First-principles data

PBE run on Hf3S4Se2, sheet, -1.5% biaxial strain in its plane finished: ionization energy = 5.83 eV
r²SCAN run on ordered MoS₀.₅Se₁.₅, ultrathin sheet (remark: doubtful) finished: ionization energy = 5.85 eV
WC run on PbSnO₂, ultrathin sheet, biaxial strain ε∥ = +2% (remark: doubtful) finished: ionization energy = 5.55 eV
LDA run on ordered InTa₀.₅Nb₀.₅P₂I₂, ultrathin sheet, keeping the In₂TaNbP₄Br₄ lattice (remark: doubtful) finished: ionization energy = 5.49 eV
SCAN run on Bi₂S₃ (bismuth sulfide), ultrathin sheet, biaxial strain ε∥ = -2% finished: ionization energy = 6.05 eV
HSE06 run on ordered Zn₀.₅Cd₀.₅PS₃, ultrathin sheet, biaxial strain ε∥ = +2% finished: ionization energy = 7.01 eV
r²SCAN run on Hf2TiSe6, sheet, +1% uniaxial strain along a shortest lattice vector finished: ionization energy = 5.74 eV
optB88-vdW run on BiSbS3, sheet, +1.6% biaxial strain in its plane (remark: doubtful) finished: ionization energy = 6.59 eV
rSCAN run on GeBiSbTe4, sheet (remark: doubtful) finished: ionization energy = 5.44 eV
TPSS run on PdSeO₃ (palladium selenite), ultrathin sheet finished: ionization energy = 5.30 eV
HSE06 run on Mo2S3Se, sheet (remark: doubtful) finished: ionization energy = 6.37 eV
PBEsol run on HgGeBr₅Cl, ultrathin sheet (remark: doubtful) finished: ionization energy = 6.84 eV
HSE06@PBE run on MgI₂ (magnesium iodide), ultrathin sheet, ΔL/L0 = +1.6% along the in-plane direction orthogonal to a shortest lattice vector, other dimensions clamped finished: ionization energy = 6.97 eV
MS2 run on PtSSe, sheet, +0.8% biaxial strain in its plane (remark: doubtful) finished: ionization energy = 5.84 eV
PBEsol+D3(BJ) run on Sb₂Te₃ (antimony telluride), ultrathin sheet, biaxial strain ε∥ = +1.5% finished: ionization energy = 5.05 eV
r²SCAN run on Ge₂BiSb₃Te₈, ultrathin sheet (remark: doubtful) finished: ionization energy = 4.67 eV
LDA run on ordered Mo₀.₂₅W₀.₇₅Se₂, ultrathin sheet finished: ionization energy = 5.42 eV
PBEsol run on MnBi₂Te₄, ultrathin sheet, biaxial strain ε∥ = +1.5% finished: ionization energy = 4.83 eV
PBE run on Sb₂S₃ (antimony trisulfide), ultrathin sheet finished: ionization energy = 5.89 eV
HSE06@PBE run on ZnAl₂Se₄ (zinc aluminum selenide), ultrathin sheet finished: ionization energy = 5.25 eV
PBE+D3(BJ) run on Cd₂AsI, ultrathin sheet (remark: doubtful) finished: ionization energy = 4.21 eV
r²SCAN+rVV10 run on ordered PbSe₀.₅Te₀.₅, ultrathin sheet finished: ionization energy = 4.49 eV
PBE+D3(BJ) run on ordered In₀.₅AlGa₀.₅Se₃, ultrathin sheet, biaxial strain ε∥ = +3.6% (remark: doubtful) finished: ionization energy = 6.05 eV
LDA run on PtAsF, ultrathin sheet, uniaxial strain of +1.5% in the sheet plane, transverse to the shortest primitive vector (remark: doubtful) finished: ionization energy = 6.35 eV